DFT results

At the r2SCAN with HSE06 band edges level, Bi_i in monoclinic Bi6HfO16P2 [C2] (at the chemical potential limit most favorable to the defect) shows a formation energy with the Fermi level at midgap of 2.48 eV.
According to r²SCAN, Al_Si–Al_Si in 4H-CSi has a binding energy (energy released on pairing) for Al_Si⁻¹ + Al_Si⁻¹ ⇌ (Al_Si-Al_Si)⁻² of -0.49 eV.
According to r2SCAN with HSE06 band edges, Si on Al's site in La3BeAlS7 [P63] (remark: further charges may be stable) has an E_ZPL (hole capture, initial charge -1) of 1.73 eV, a Franck-Condon shift dFC for capture of a hole by a center of charge -1 of 0.65 eV, an average phonon energy ⟨ħω⟩ for hole trapping at a defect of charge -1 of 32 meV, a lower bound on the electron–phonon coupling strength (Huang–Rhys S) for hole capture at defect charge -1 of 20.4, a classical hole capture barrier (q = -1) of 0.45 eV and a peak photon energy emitted if hole capture by the -1 charge state is radiative of 1.08 eV.
According to r²SCAN, a neutral Si vacancy in U2Co3Si [P63/mmc] (Si-rich) has a ΔEf without atomic relaxation of 4.14 eV and a ΔM_tot of 0.0 μ_B.
At the HSE06 level, the tetragonal AgAs2In3S2 (112) surface [P-4m2] (terminated by S (out of AsS) over In, As (out of AsS) and AgIn, from the bulk band edges) shows an ionisation energy of 6.00 eV.
According to r2SCAN with HSE06 band edges, F_Se in cubic ordered ZnSe0.875S0.125 [F-43m] (Wyckoff site 24g, x = 0.5, y = 0.25, z = 0.25, growth conditions minimizing the defect's E_form) has a defect formation energy at the valence band maximum (q = +1) of -0.14 eV, a defect formation energy at the valence band maximum (q = 0) of 2.18 eV and a defect formation energy at the valence band maximum (q = -1) of 3.74 eV.
At the r2SCAN+U level, the triclinic Cu3GaO14V4 (01-1) surface [P1] (terminated by 3 O over Cu, O and Ga and, on the other side, terminated by 3 O over Cu, O and Cu) shows an average surface energy of the two slab faces of 0.48 J/m2 and a mean tensile surface stress τ (in-plane average) of 1.4 N/m.
According to r²SCAN, the (100) surface of CuAlTeO6 [P42nm] (ending in 3 O over CuAlTe, pattern: 2 of 2 that end so) has a change in distance of the outermost O atoms from the slab midplane on relaxation of 0.14 Å.
At the r2SCAN with HSE06 band edges level, Pr_Ba in tetragonal BaO7Pr2Sc2 [P42/mnm] (remark: further charges may be stable; 4f levels left out) shows an E(+1/0) - E_VBM of 5.15 eV and an E_CBM - E(+1/0) of 0.03 eV.
According to r²SCAN, the cubic CuMgPd2 (111) surface [Fm-3m] (terminated by Pd over Cu and, on the other side, terminated by Mg over Pd) has an average surface energy of the two slab faces of 1.73 J/m2 and a mean tensile surface stress τ (in-plane average) of 1.5 N/m.
At the r2SCAN+rVV10 level, the monoclinic RhSbSr (001) surface [P21/c] (terminated by Rh over Sr) shows a direction-averaged surface stress (tensile positive) of 0.5 N/m.
At the r²SCAN level, the tetragonal Cr3NSn (100) surface [P-4m2] (terminated by Cr2N over CrSn) shows a workfunction of 3.77 eV.
At the r2SCAN+rVV10 with HSE06 band edges level, In_Cd in tetragonal ordered CdSe0.5S0.5 [P-4m2] (at the chemical potential limit most favorable to the defect) shows a defect formation energy at the valence band maximum (q = +1) of -1.39 eV and a defect formation energy at the valence band maximum (q = 0) of 0.35 eV.
According to r²SCAN, the tetragonal NdPd2Si2 (101) surface [I4/mmm] (terminated by Nd over Pd) has a workfunction of 2.22 eV.
At the r2SCAN+rVV10 level, a disordered solid solution of LaSb0.489P0.511 [Fm-3m] shows a ΔH_mix of 45.9 meV per atom, a regular solution parameter Ω of 0.367 eV per shared site, a theoretical density of 5.72 g/cm3 and an excess volume relative to Vegard's law of 0.1 %.
According to r2SCAN with HSE06 band edges, N_O in trigonal BaCa2MgO8Si2 [P-3] (6g site at (0.12, 0.35, 0.68)) has an E(+1/0) - E_VBM of 1.35 eV, an E_CBM - E(+1/0) of 5.59 eV, an E(0/−1) - E_VBM of 2.59 eV and an E_CBM - E(0/−1) of 4.34 eV.
According to r²SCAN, the tetragonal Ni3Pt (112) surface [I4/mmm] (terminated by Ni3Pt over Ni3Pt) has a workfunction of 4.93 eV.
According to r2SCAN with HSE06 band edges, Cr_Sb in kyawthuite (BiO4Sb) [C2/c] has an E(−1/−2) - E_VBM of 2.38 eV and an E_CBM - E(−1/−2) of 1.91 eV.
At the HSE06 level, Si_i–Bi_Si in diamond cubic Si [Fd-3m] shows a total magnetic moment in charge state +3 of 0 μ_B, a total magnetic moment in charge state +1 of 0 μ_B, a total magnetic moment in charge state 0 of 1 μ_B and a total magnetic moment in charge state -1 of 0 μ_B.
According to r²SCAN, the (100) surface of SrPtSi [P213] (ending in Pt over Sr) has a change in distance of the outermost Pt atoms from the slab midplane on relaxation of -0.17 Å.
According to r²SCAN, the monoclinic Al2Ca3O8Ti (100) surface [P21] (terminated by half a plane of O over 2 O) has an ESS − EV (filled surface states) of 0.49 eV and a direction-averaged surface stress (tensile positive) of 1.7 N/m.
According to r²SCAN, the (110) surface of CePt [Cmcm] (ending in Ce over Pt) has a local magnetic moment of the topmost Ce atoms of 1.12 μ_B.
According to HSE06, the tetragonal CuLaOS (102) surface [P4/nmm] (terminated by CuO over LaS, from the bulk band edges) has an ionisation energy of 4.45 eV.
At the r2SCAN+U level, a random alloy of ZnV1.25Al0.75O4 [I41/a] shows an enthalpy of formation of -2.57 eV/atom.